Compound, Space group, Case, Theory, Remark, Result
monoclinic BiO₂(1 1 0) surface, "C2/c, no. 15", 10.7 Å film, SevenNet-l3i5 (machine-learned potential), -, surface energy 0.77 J/m2
D03 Fe₃Si, -, "Fe-site Mn (next to 4 Fe and 4 Si), 4.17% Mn", HSE06, -, largest spin moment on one atom 3.848 μB
YbIr, -, "film, in (110) orientation,, about 12 Å thick, with Ag for the outermost Ir", r2SCAN, -, density of states within about 0.2 eV of the Fermi level 5.856 states/eV per atom
monoclinic Mg₃YCu₈, "Cm, no. 8", "Cu-site Ag (site 1 of 4), 1 in 24", PBEsol, -, density of states within about 0.4 eV of the Fermi level 0.459 states/eV per atom
Fr2WBr6, Fm-3m, "(111) surface, 18.5 Å film", r²SCAN+rVV10, -, density of states within about 0.2 eV of the Fermi level 1.385 states/eV per atom
monoclinic RbNa₄I₅, "C2/m, no. 12", -, PBEsol, -, formation energy -1.45 eV/atom
monoclinic InGa₃NAs₃, "Pm, no. 6", "neutral missing As atom (next to 2 Ga and 2 In), 32-atom cell", HSEsol, -, density of states within about 0.4 eV of the Fermi level 0.099 states/eV per atom
V2W3Sn, Cmmm, -, r2SCAN, -, density of states within about 0.4 eV of the Fermi level 0.625 states/eV per atom; energy of mixing from V5Sn and W5Sn in the Cmmm structure 31.38 meV/atom
RuCoNi2Al4, P4/mmm, "In substituting for Ru, 1 in 4", SevenNet-0 (machine-learned potential), -, substitution energy 2.40 eV
tetragonal GdCu₂O₄, "I4₁/a, no. 88", "O-site Br, 1 in 16", r2SCAN, doubtful: it includes the strain energy of another functional's geometry, substitution energy 3.08 eV
Nb2CSSe, -, "neutral Nb vacancy (6-fold site) in a sheet, 35-atom cell", HSE06, doubtful, work function 5.39 eV
tetragonal Ta₄Rh₅In(1 1 0) surface, "P4/mmm, no. 123", 6.1 Å film, r2SCAN, -, mean distance to the nearest neighbour 2.642 Å; distance between the film's outermost nuclei 5.081 Å; shortest distance between two atoms 2.531 Å
cubic CoAsTe(0 0 1) surface, "P2₁3, no. 198", 5.9 Å film, LDA, -, electron affinity 4.63 eV
tetragonal TiNb₃, "P4/mmm, no. 123", "Nb-site Sc (next to 4 Nb and 4 Ti), 8.33% Sc", r2SCAN, -, lattice constant a 4.690 Å; lattice constant c 3.279 Å; mean distance from the doped site to its 8 nearest neighbours 2.966 Å; change in volume per atom 1.763 %
CaZnPH, P63mc, "(11-20) surface, 6.0 Å film", PBEsol, -, electron affinity 3.26 eV
tetragonal BeGeAs₂(1 1 0) surface, "I4̄2d, no. 122", 15.3 Å film, LDA, doubtful: it includes the strain energy of another functional's geometry, surface energy 1.05 J/m2